Calculated properties

When CsTa8Ga2Sb4 (space group P4/mmm) is calculated with DFT (r2SCAN), the mass per unit volume is 10.18 g/cm^3, the decomposition energy ΔE_d (compound minus competing phases) is 91 meV atom⁻¹, the cohesive energy E_c is 5.56 eV per atom and the density of states at the Fermi level is 0.66 per eV per atom.

We ran r2SCAN+rVV10 on tetragonal Li₂CaBr₄ (space group I4/mmm) and found that its mass per unit volume is 3.48 g/cm^3 and its cohesive energy E_c is 3.56 eV per atom.

We ran DFT (r2SCAN) on the (0001) surface of rhombohedral Sr₃Ru₂O₉ (space group R3̄m) and found that its electron work function is 4.5 eV.

When monoclinic In₁₂GeSi₁₂Se₃₅ (space group Cm) is calculated with r2SCAN+rVV10, the G-modulus is 18 GPa and the E is 45 GPa.

When WAl (space group P4/nmm) is calculated with DFT (r2SCAN), the bulk modulus B_0 is 200 GPa.

When the (213̄0) surface of hexagonal Pt₂Bi (space group P6₃/mmc) is calculated with r2SCAN+rVV10 (remark: perhaps lowered by a distortion), the surface energy γ is 0.5 J/m2.

We ran DFT (r2SCAN) on BiVO5 (space group C2/c) and found that its volume per atom is 16 Å³ per atom.

When monoclinic ZnInAsTe (space group Cc) is calculated with hybrid DFT (HSE06), the theoretical band-gap energy is 1.2 eV.

We ran r2SCAN+U+rVV10 on the (110) surface of orthorhombic CuTcO₄ (space group Cmcm) and found that its surface energy γ is 0.5 J/m2.

We ran DFT (r2SCAN) on triclinic La₁₀Mg₄Sn₅O₃₀ (space group P1̄) and found that its G-modulus is 60 GPa and its E is 153 GPa.

We ran DFT (r2SCAN) on tetragonal Y₃C₄ (space group P4/mnc) and found that its G-modulus is 75 GPa and its E is 187 GPa.

We ran r2SCAN+rVV10 on the (101) surface of orthorhombic CsRbPdGe₂ (space group Pmma) and found that its surface energy γ is 0.3 J/m2.